First-principles data

1. fluorite-type PtGa2 in Fm-3m, cubic: DFT (PBE) (remark: without LO-TO splitting) highest-frequency Γ mode without LO–TO splitting 158 cm-1